Computed values

## AgNbO3 (space group Pm-3m)
r2SCAN results
ΔE_f: -2.06 eV per atom